{"formula": "sellaite (F₂Mg)", "case": "Ir substituting for Mg (Ir_Mg)", "xc": "DD-RSH-CAM", "remark": "spin-orbit coupling matters here, and is left out; less sure for a partly filled d or f shell; a charge may not be stable; the host's gap may be too wide", "(-1/-2) defect level above the top of the valence band [eV]": 12.90, "(-1/-2) defect level below the bottom of the conduction band [eV]": 1.31, "(-2/-3) defect level above the top of the valence band [eV]": 13.05, "(-2/-3) defect level below the bottom of the conduction band [eV]": 1.16}
{"formula": "CaF2", "sg": "Fm-3m", "case": "vacancy of Ca next to interstitial F, in its lowest form at each charge", "xc": "DD-r2SCAN", "remark": "not checked against measurements", "(-1/-2) defect level above the top of the valence band [eV]": 4.71, "pressure coefficient of the energy separation from the VBM up to the (-1/-2) level [meV/GPa]": 44, "pressure coefficient of the (-1/-2) transition level relative to the conduction band, as depth below the CBM [meV/GPa]": 27}
{"formula": "sphalerite SeZn", "case": "Cu substituting for Zn (Cu_Zn), in its lowest form at each charge", "measured": "SeZn (zinc blende, F-43m): defect level above the valence band = 0.75 eV (for Cu, acceptor)", "xc": "hybrid DFT (HSE06)", "remark": "not checked against measurements", "(0/-1) defect level above the top of the valence band [eV]": 0.66, "pressure coefficient of the energy separation from the VBM up to the (0/-1) level [meV/GPa]": -7, "pressure coefficient of the (0/-1) transition level relative to the conduction band, as depth below the CBM [meV/GPa]": 79}
{"formula": "m-HfO₂", "case": "complex formed by N substituting for O and N substituting for O (N_O–N_O), on the O site with 3 Hf neighbours at a mean 2.08 Å and the O site with 3 Hf neighbours at a mean 2.08 Å, net spin 1 μB at charge +3 and 2 μB at charge +2, in a metastable form at charge +3", "xc": "HISS", "remark": "it has rearranged away from the named sites; the spin is unsure; this method missed its lab check", "(+3/+2) defect level above the top of the valence band [eV]": 2.36, "(+3/+2) defect level below the bottom of the conduction band [eV]": 4.21}
{"formula": "4H-CSi", "case": "complex formed by Al substituting for Si and interstitial C (Al_Si–Cᵢ), in its lowest form at each charge", "xc": "hybrid DFT (HSE06)", "remark": "its two charges lie on unlike sites or axes; not checked against measurements", "(+1/0) defect level above the top of the valence band [eV]": 1.47, "pressure coefficient of the energy separation from the VBM up to the (+1/0) level [meV/GPa]": 0, "pressure coefficient of the (+1/0) transition level relative to the conduction band, as depth below the CBM [meV/GPa]": 2}
{"formula": "bixbyite In₂O₃", "case": "complex formed by Ti substituting for In and a vacancy on the In sublattice (Ti_In–V_In), on the In site with 6 O neighbours at a mean 2.18 Å and the In site with 6 O neighbours at a mean 2.19 Å, net spin 1 μB at charge -1 and 0 μB at charge -2, in a metastable form at charge -1", "xc": "HISS", "remark": "one charge is never the lowest (negative U); this method missed its lab check", "(-1/-2) defect level above the top of the valence band [eV]": 1.99, "(-1/-2) defect level below the bottom of the conduction band [eV]": 1.55}
{"formula": "tetragonal rutile O₂Sn", "case": "complex formed by Al substituting for Sn and Ga substituting for Sn (Al_Sn–Ga_Sn), in its lowest form at each charge", "xc": "DFT (r2SCAN)", "remark": "the pair may not be bound; not checked against measurements", "(-1/-2) defect level above the top of the valence band [eV]": 0.70, "pressure coefficient of the energy separation from the VBM up to the (-1/-2) level [meV/GPa]": 4, "pressure coefficient of the (-1/-2) transition level relative to the conduction band, as depth below the CBM [meV/GPa]": 49}
{"formula": "α-quartz SiO2", "sg": "P3221", "case": "F on O's site next to Sn on Si's site, net spin 1 μB at charge 0 and 0 μB at charge -1, in a metastable form at charge 0", "xc": "hybrid DFT (HSE06)", "remark": "it has rearranged away from the named sites", "(0/-1) defect level above the top of the valence band [eV]": 4.25, "(0/-1) defect level below the bottom of the conduction band [eV]": 3.58}
{"formula": "c-Si", "case": "complex formed by substitutional N and a Ni interstitial defect (N_Si–Niᵢ), net spin 0 μB at charge +1 and 1 μB at charge 0, in a metastable form at charge 0", "xc": "hybrid DFT (HSE06)", "(+1/0) defect level above the top of the valence band [eV]": 0.39, "(+1/0) defect level below the bottom of the conduction band [eV]": 0.75}
{"formula": "wurtzite GaN", "sg": "#186", "case": "complex formed by B substituting for Ga and Mg substituting for Ga (B_Ga–Mg_Ga), in its lowest form at each charge", "xc": "DFT (r2SCAN)", "remark": "not checked against measurements", "(0/-1) defect level above the top of the valence band [eV]": 0.17, "pressure coefficient of the energy separation from the VBM up to the (0/-1) level [meV/GPa]": -40, "pressure coefficient of the (0/-1) transition level relative to the conduction band, as depth below the CBM [meV/GPa]": 76}
{"formula": "corundum (Al₂O₃)", "case": "N interstitial defect (Nᵢ), net spin 0 μB at charge +3 and 1 μB at charge +2", "xc": "hybrid DFT (HSE06)", "remark": "the same atoms are lower as another defect", "(+3/+2) defect level above the top of the valence band [eV]": 1.43, "(+3/+2) defect level below the bottom of the conduction band [eV]": 6.68}
{"formula": "HfZrO4", "sg": "P-1", "case": "interstitial Pd, an ordered alloy", "xc": "G0W0 from r2SCAN + r2SCAN relaxation energies", "remark": "a lower state may be missing; less sure for a partly filled d or f shell; a charge may not be stable; the carriers may be the host's own; the host's gap may be too narrow; not converged with the cell's size; not checked against measurements", "(-2/-3) defect level above the top of the valence band [eV]": 5.71}
{"formula": "BiSbTe₃", "sg": "#10", "case": "C substituting for Bi (C_Bi), an ordered alloy", "xc": "hybrid DFT (HSE06)", "remark": "an unsure finite-size correction; spin-orbit coupling matters here, and is left out; a charge may not be stable; this method missed its lab check", "(+1/0) defect level above the top of the valence band [eV]": 0.31, "(+1/0) defect level below the bottom of the conduction band [eV]": 0.33, "(0/-1) defect level above the top of the valence band [eV]": 0.53, "(0/-1) defect level below the bottom of the conduction band [eV]": 0.10}
{"formula": "amorphous GeSe with one added W atom", "case": "mean over cells' lowest sites", "xc": "DFT (r2SCAN)", "remark": "not checked against measurements; a learned potential made the glass", "(+3/+1) defect level above the top of the valence band [eV]": 0.12, "(+1/0) defect level above the top of the valence band [eV]": 0.40}
{"formula": "Bi₃SbTe₆", "sg": "#166", "case": "P interstitial defect (Pᵢ), an ordered alloy", "xc": "G0W0 from r2SCAN + r2SCAN+rVV10 relaxation energies", "remark": "a lower state may be missing; spin-orbit coupling matters here, and is left out; not converged with the cell's size; not checked against measurements", "(+3/+1) defect level above the top of the valence band [eV]": 0.33}
{"formula": "rutile O₂Ti", "sg": "#136", "case": "Fe substituting for Ti (Fe_Ti), net spin 3 μB at charge +1 and 4 μB at charge 0", "xc": "hybrid DFT (HSE06)", "remark": "one charge is never the lowest (negative U); the spin is unsure; depends on the cell's size; the host itself traps this carrier about as well", "(+1/0) defect level above the top of the valence band [eV]": 0.37, "(+1/0) defect level below the bottom of the conduction band [eV]": 3.05}
{"formula": "MgZn7Se8", "sg": "F-43m", "case": "La on Zn's site, an ordered alloy, on the 4b site with 4 Se neighbours at a mean 2.47 Å", "xc": "DD-RSH-CAM + a hydrogenic model with r2SCAN's band mass", "remark": "less sure for a partly filled d or f shell; this method missed its lab check", "(+1/0) defect level above the top of the valence band [eV]": 3.18, "(+1/0) defect level below the bottom of the conduction band [eV]": 0.02}
{"formula": "trigonal FOY", "case": "Pt substituting for Y (Pt_Y)", "xc": "DD-RSH-CAM", "remark": "spin-orbit coupling matters here, and is left out; less sure for a partly filled d or f shell; a charge may not be stable; the host's gap may be too wide", "(+2/+1) defect level above the top of the valence band [eV]": 2.27, "(+2/+1) defect level below the bottom of the conduction band [eV]": 6.26, "(+1/0) defect level above the top of the valence band [eV]": 2.49, "(+1/0) defect level below the bottom of the conduction band [eV]": 6.03, "(-1/-2) defect level above the top of the valence band [eV]": 5.90, "(-1/-2) defect level below the bottom of the conduction band [eV]": 2.63}
{"formula": "h-BN", "sg": "P63/mmc", "case": "Al on B's site, net spin 0 μB at charge 0 and 1 μB at charge -1", "xc": "HISS", "remark": "one charge is never the lowest (negative U); this method missed its lab check", "(0/-1) defect level above the top of the valence band [eV]": 5.84, "(0/-1) defect level below the bottom of the conduction band [eV]": 0.42}
{"formula": "cristobalite-like GeSe₂", "sg": "#122", "case": "Cd substituting for Ge (Cd_Ge)", "xc": "hybrid DFT (HSE06)", "remark": "the host's gap may be too narrow", "(0/-2) defect level above the top of the valence band [eV]": 1.13, "(0/-2) defect level below the bottom of the conduction band [eV]": 1.31}
{"formula": "O₄SiZr", "sg": "#141", "case": "Mn interstitial defect (Mnᵢ)", "xc": "hybrid DFT (HSE06)", "remark": "a lower state may be missing; less sure for a partly filled d or f shell; the host's gap may be too narrow; this method missed its lab check", "(+1/0) defect level above the top of the valence band [eV]": 5.25, "(+1/0) defect level below the bottom of the conduction band [eV]": 1.21}
{"formula": "bixbyite O₃Y₂", "case": "complex formed by N substituting for O and Si substituting for Y (N_O–Si_Y), in its lowest form at each charge", "xc": "DD-r2SCAN", "remark": "not checked against measurements", "(+1/0) defect level above the top of the valence band [eV]": 3.16, "pressure coefficient of the energy separation from the VBM up to the (+1/0) level [meV/GPa]": -12, "pressure coefficient of the (+1/0) transition level relative to the conduction band, as depth below the CBM [meV/GPa]": 42}
{"formula": "galena (PbS)", "case": "C interstitial defect (Cᵢ)", "xc": "DD-RSH-CAM", "remark": "a lower state may be missing; spin-orbit coupling matters here, and is left out; a charge may not be stable; this method missed its lab check", "(+4/+3) defect level above the top of the valence band [eV]": 0.15, "(+4/+3) defect level below the bottom of the conduction band [eV]": 0.44, "(+3/0) defect level above the top of the valence band [eV]": 0.20, "(+3/0) defect level below the bottom of the conduction band [eV]": 0.39, "(0/-1) defect level above the top of the valence band [eV]": 0.53, "(0/-1) defect level below the bottom of the conduction band [eV]": 0.06}
{"formula": "W-substitutional Mg in freestanding ML 2H-WSe₂", "xc": "hybrid DFT (HSE06)", "remark": "a charge is only barely stable; such values missed their lab check", "(+1/0) defect level above the top of the valence band [eV]": 0.10, "(+1/0) defect level below the bottom of the conduction band [eV]": 1.97, "absolute (+1/0) transition level (vacuum level = 0) [eV]": -5.37}
{"formula": "rhombohedral LiNbO₃", "sg": "#161", "case": "Ag interstitial defect (Agᵢ)", "xc": "DD-RSH-CAM", "remark": "a lower state may be missing; less sure for a partly filled d or f shell; the guest may have taken a host atom's site; this method missed its lab check", "(+1/0) defect level above the top of the valence band [eV]": 5.24, "(+1/0) defect level below the bottom of the conduction band [eV]": 0.96, "(0/-1) defect level above the top of the valence band [eV]": 5.68, "(0/-1) defect level below the bottom of the conduction band [eV]": 0.52}
{"formula": "MgZnO2", "sg": "Pmc21", "case": "Pt on Zn's site, an ordered alloy", "xc": "DD-RSH-CAM", "remark": "spin-orbit coupling matters here, and is left out; less sure for a partly filled d or f shell; the host's gap may be too wide", "(+3/+2) defect level above the top of the valence band [eV]": 0.43, "(+3/+2) defect level below the bottom of the conduction band [eV]": 5.30, "(+2/+1) defect level above the top of the valence band [eV]": 2.07, "(+2/+1) defect level below the bottom of the conduction band [eV]": 3.67, "(+1/0) defect level above the top of the valence band [eV]": 3.52, "(+1/0) defect level below the bottom of the conduction band [eV]": 2.21}
{"formula": "amorphous HfSiO₄ with one added Ag atom", "case": "mean over cells' lowest sites", "xc": "HSE06 on r2SCAN geometries", "remark": "not checked against measurements; a learned potential made the glass", "(+2/+1) defect level above the top of the valence band [eV]": 0.63, "(+1/-1) defect level above the top of the valence band [eV]": 4.38}
{"formula": "w-AlN", "case": "Sr substituting for Al (Sr_Al), net spin 1 μB at charge 0 and 0 μB at charge -1", "xc": "DD-r2SCAN", "(0/-1) defect level above the top of the valence band [eV]": 1.84, "(0/-1) defect level below the bottom of the conduction band [eV]": 4.80}
{"formula": "diamond (C)", "case": "substitutional Zn (Zn_C), net spin 2 μB at charge 0 and 1 μB at charge -1", "xc": "hybrid DFT (HSE06)", "remark": "the spin is unsure", "(0/-1) defect level above the top of the valence band [eV]": 1.94, "(0/-1) defect level below the bottom of the conduction band [eV]": 3.36}
{"formula": "ZB AsGa", "case": "complex formed by Be substituting for Ga and a vacancy on the As sublattice (Be_Ga–V_As), net spin 1 μB at charge +1 and 0 μB at charge 0, in a metastable form at charge +1 and 0", "xc": "HISS", "remark": "one charge is never the lowest (negative U); this method missed its lab check", "(+1/0) defect level above the top of the valence band [eV]": 0.40, "(+1/0) defect level below the bottom of the conduction band [eV]": 1.31}
{"formula": "rock-salt MgO", "case": "Rh substituting for Mg (Rh_Mg), net spin 0 μB at charge +1 and 1 μB at charge 0", "xc": "DFT (r2SCAN)", "remark": "this method missed its lab check", "(+1/0) defect level above the top of the valence band [eV]": 3.05, "(+1/0) defect level below the bottom of the conduction band [eV]": 2.64}
{"formula": "Al₇BN₈", "sg": "#8", "case": "Be substituting for Al (Be_Al), an ordered alloy, on the 4b site with 4 N neighbours at a mean 1.90 Å", "xc": "DD-RSH-CAM", "remark": "this method missed its lab check", "(+3/+2) defect level above the top of the valence band [eV]": 0.43, "(+3/+2) defect level below the bottom of the conduction band [eV]": 5.47, "(+2/+1) defect level above the top of the valence band [eV]": 1.35, "(+2/+1) defect level below the bottom of the conduction band [eV]": 4.54, "(+1/-1) defect level above the top of the valence band [eV]": 2.48, "(+1/-1) defect level below the bottom of the conduction band [eV]": 3.41}